Computed values

| Compound | System | Method | Mean BEC of Al [e] | Mean BEC of Zr [e] | Mean BEC of Sc [e] | Mean BEC of O [e] |
|---|---|---|---|---|---|---|
| tetragonal (P42/nmc) ZrO2 with Al on 3.12% of the cation sites, Sc on 3.12% of the cation sites and compensating vacancies on 1.56% of the O sites | stress-free, one quasi-random Zr30AlScO63 cell | r2SCAN+rVV10 | 3.21 | 5.41 | 3.92 | -2.69 |